Relaxed structures from a DFT study of C on N's site next to Si on B's site in BN (P63/mmc); at the measured lattice

They can include metastable forms, forms that only their symmetry keeps from distorting, and reference structures, such as a clean host or a free molecule. Many lattices were held, and may come from another functional. Learned potentials proposed many of the starting structures, and made any amorphous part.

A supercell with the defect (83 B, 1 C, 83 N and 1 Si atoms), relaxed in r2SCAN:
168
Lattice="-8.764 6.5056 -6.661 -8.764 6.5056 6.661 8.764 6.5056 -6.661" pbc="T T T"
N -1.282 13.83 -11.674
B -1.305 12.4 -11.515
C 0.005 11.791 -11.246
B -6.26 9.401 -8.326
B -3.756 9.402 -8.318
B -1.254 9.4 -8.295
B 1.253 9.4 -8.295
B 3.756 9.402 -8.317
N -5.008 10.124 -8.325
N -2.504 10.124 -8.304
N 0 10.121 -8.291
N 2.503 10.124 -8.303
B -5.007 11.57 -8.322
B -2.502 11.571 -8.291
B 0 11.574 -8.289
N -6.26 12.293 -8.328
N -3.756 12.293 -8.308
N -1.254 12.293 -8.26
B -6.259 13.737 -8.323
B -3.756 13.738 -8.314
B -1.252 13.737 -8.292
N -5.009 14.462 -8.32
N -2.505 14.461 -8.31
B -5.008 15.907 -8.32
N -6.261 16.63 -8.308
N -6.211 5.099 -4.952
N -3.724 5.092 -5.006
N -1.238 5.09 -4.997
N 1.248 5.09 -4.998
N 3.733 5.092 -5.006
N 6.221 5.099 -4.952
B -4.972 5.822 -4.996
B -2.482 5.817 -5.001
B 0.005 5.815 -4.995
B 2.491 5.817 -5.002
B 4.981 5.822 -4.996
N -7.472 7.325 -5.013
N -4.982 7.27 -5.01
N -2.486 7.26 -4.997
N 0.005 7.259 -4.991
N 2.496 7.26 -4.997
N 4.992 7.27 -5.01
B -8.759 8.005 -5.014
B -6.228 8.016 -5.028
B -3.735 7.984 -5.003
B -1.241 7.983 -4.989
B 1.251 7.983 -4.989
B 3.745 7.984 -5.003
B 6.238 8.016 -5.028
N -8.759 9.448 -5.032
N -3.734 9.427 -5
N -1.241 9.426 -4.982
N 1.251 9.426 -4.982
N 3.745 9.427 -5.001
N -6.235 9.452 -5.031
B -2.488 10.148 -4.987
B 0.005 10.149 -4.978
B 2.498 10.149 -4.987
B -10.018 10.156 -5.028
B -7.5 10.156 -5.028
B -4.981 10.152 -5.012
N -10.019 11.597 -5.023
N -7.499 11.596 -5.023
N -4.978 11.588 -5.005
N -2.486 11.592 -4.983
N 0.005 11.592 -4.972
B -8.759 12.307 -5.026
B -6.23 12.291 -5.018
B -3.731 12.314 -4.995
B -1.24 12.316 -4.979
N -6.213 13.724 -5.026
N -8.759 13.753 -5.033
N -3.727 13.757 -4.997
N -1.239 13.76 -4.981
B -10.06 14.416 -5.034
B -7.457 14.416 -5.034
B -4.969 14.475 -5.01
B -2.481 14.485 -4.99
N -10.156 15.841 -5.014
N -7.361 15.841 -5.015
N -4.944 15.924 -5.002
B -6.167 16.661 -4.983
B -7.449 5.894 -4.854
Si -8.758 16.678 -4.86
B -2.504 2.896 -1.665
B 0 2.894 -1.666
N -3.757 3.619 -1.663
N -1.252 3.619 -1.67
N 1.252 3.619 -1.67
B -3.757 5.064 -1.661
B -1.253 5.063 -1.67
B 1.252 5.063 -1.671
N -2.505 5.787 -1.667
N 0 5.787 -1.67
B -5.009 7.233 -1.653
B -2.505 7.232 -1.662
B 0 7.231 -1.661
N -3.756 7.956 -1.658
N -1.252 7.955 -1.653
N 1.252 7.955 -1.653
B -11.268 9.4 -1.663
B -8.764 9.399 -1.663
B -6.261 9.4 -1.663
B -3.757 9.401 -1.658
N -12.521 10.124 -1.665
N -10.016 10.123 -1.669
N -7.513 10.123 -1.669
N -5.008 10.124 -1.665
B -12.521 11.569 -1.666
B -10.017 11.568 -1.671
B -7.512 11.568 -1.671
B -5.008 11.569 -1.665
N -13.773 12.293 -1.66
N -11.269 12.292 -1.671
N -8.764 12.292 -1.671
N -6.26 12.292 -1.67
N -3.756 12.293 -1.66
B -13.773 13.738 -1.661
B -11.269 13.737 -1.663
B -8.764 13.736 -1.66
B -6.259 13.737 -1.663
B -3.756 13.738 -1.661
N -15.024 14.462 -1.662
N -12.52 14.461 -1.664
N -10.016 14.46 -1.657
N -7.512 14.46 -1.657
N -5.009 14.461 -1.664
N -2.505 14.462 -1.661
B -6.262 5.066 -1.629
N -7.511 5.788 -1.598
N -5.009 5.787 -1.647
B -7.513 7.231 -1.631
N -8.764 7.955 -1.643
N -6.26 7.956 -1.649
B -1.254 9.401 -1.641
B 1.253 9.401 -1.641
N -2.504 10.124 -1.647
N 0 10.124 -1.614
B -15.025 11.571 -1.648
B -2.503 11.571 -1.648
B 0 11.573 -1.629
N -1.252 12.293 -1.644
B -1.252 13.738 -1.65
N -2.519 2.947 1.63
B -3.773 3.647 1.649
B -2.524 5.786 1.642
N -2.54 7.219 1.634
N -6.267 5.086 1.678
N -3.776 5.083 1.655
B -7.514 5.81 1.683
B -5.022 5.809 1.666
N -7.515 7.254 1.68
N -5.027 7.252 1.663
B -8.759 7.98 1.678
B -6.273 7.979 1.67
B -3.784 7.97 1.651
N -11.238 9.424 1.666
N -8.759 9.424 1.671
N -6.28 9.424 1.666
N -3.81 9.419 1.659
B -12.473 10.153 1.661
B -9.998 10.152 1.667
B -7.52 10.152 1.667
B -5.045 10.154 1.661
B -2.587 10.156 1.678
N -7.512 5.788 5.017
B -7.512 7.233 5.011
N -8.764 7.956 5.004
